DFT results

Hf2CN4 (P-3m1, No. 164) was studied in DFT-r2SCAN, where its C13 equals 118.8 GPa, its C33 equals 356.0 GPa, its C44 equals 13.53 GPa, its Poisson's ratio (Voigt–Reuss–Hill average) equals 0.418, its aggregate compressional wave velocity VP equals 5.234 km s⁻¹ and its transverse wave speed cT in a polycrystalline solid equals 1.966 km s⁻¹.
Within DFT-HSE06, FePtNi10 (C2/m) (-1.6% uniaxial strain along [010]) is found to have a N(E) within ~0.4 eV of EF of 0.214 states/eV per atom, an electron spin polarization in an energy window around EF of -2.45 %, a maximum local spin moment of 3.474 μB, an energy relative to the unstrained structure of 1.139 meV per atom and a uniaxial stress (tension positive) of -2.150 GPa.